DFT results

At the DD-PBE0 on HSE06 geometries level, a Hf-on-Al substitution paired with a Si-on-Al substitution in θ-aluminium oxide (C2/m) (charge +1, spin 1/2, on the Al site with 4 O at a mean 1.77 Å and the Al site with 6 O at a mean 1.93 Å, about Cs symmetry, nucleus: Al with 4 O at 1.76 to 1.79 Å, 2.99 Å from the atom with the most spin, mean of 2 alike) (remark: this charge is never the stable one; the isotropic part lacks core polarization) shows an isotropic ²⁷Al HFCC of 7.83 MHz and a ²⁷Al anisotropic hyperfine constant b (A∥ = a + 2b) of 5.40 MHz.